Formula & Symmetry & Case & Method & QE at 850 nm [%] & J_sat [A/cm²] \\
\hline
Ti4N4IBr3 & #99 & wavelength: 850, thickness: 1500, diameter: 30, bias: 3, gap: HSE06, bands: hse06 & a photodiode's simulation (drift-diffusion, with HSE06's gap and carriers and r2SCAN's spectrum) & 85 & 1857.7 \\
In7As3Te6 & #22 & wavelength: 850, thickness: 800, diameter: 10, bias: 2.8, gap: HSE06, bands: hse06 & a photodiode's simulation (drift-diffusion, with HSE06's gap and carriers and r2SCAN's spectrum) & 94 & 14253.3 \\